{"compound": "Co3Ru", "space_group": "P-6m2, No. 187", "system": "(10-12) face", "method": "DFT-r2SCAN", "surface energy per unit area [J/m²]": 2.40}
{"compound": "LiHfAl2", "space_group": "Fm-3m, No. 225", "system": "(331) face", "method": "DFT-PBEsol", "surface energy per unit area [J/m²]": 1.37}
{"compound": "Pb2PtSn3O12", "space_group": "Cmmm, No. 65", "system": "(010) face", "method": "r2SCAN+rVV10", "surface energy per unit area [J/m²]": 1.36}
{"compound": "Ba9Bi2Te6", "space_group": "P2_1/c, No. 14", "system": "(10-1) face", "method": "r2SCAN+rVV10", "surface energy per unit area [J/m²]": 0.43}
{"compound": "Ru2AlGe", "space_group": "Fm-3m, No. 225", "system": "(110) face", "method": "DFT-r2SCAN", "surface energy per unit area [J/m²]": 1.96}
{"compound": "BSCl", "space_group": "P-3m1, No. 164", "system": "(0001) face", "method": "r2SCAN+D4", "surface energy per unit area [J/m²]": 0.12}
{"compound": "K2Cu3SnO6", "space_group": "P-3m1, No. 164", "system": "(0001) face", "method": "r2SCAN+U+rVV10", "surface energy per unit area [J/m²]": 0.37}
{"compound": "Ni3Ga2GeSi3", "space_group": "Cm", "system": "(100) surface, no spin", "method": "DFT-r2SCAN", "surface energy per unit area [J/m²]": 1.34}